First-principles data

We ran r2SCAN+SOC on Ruddlesden-Popper Ba4S10Zr3 in I4/mmm (uniaxial strain ε = -3% along [110]) and found that its mean atomic volume is 26.2 Å³ per atom.